Computed values

[DFT-r2SCAN] Zn4CrV in F-43m, no. 216: net magnetization = 0.14 μB per atom
[r2SCAN+rVV10] CuAgRbBr6 in Cm, no. 8: net magnetization = 0.00 μB per atom
[r2SCAN+U] NiSrF4 in Cmc2_1, no. 36: net magnetization = 0.00 μB per atom
[DFT-r2SCAN] double perovskite ReCaBa2O6 in Fm-3m, no. 225: net magnetization = 0.10 μB per atom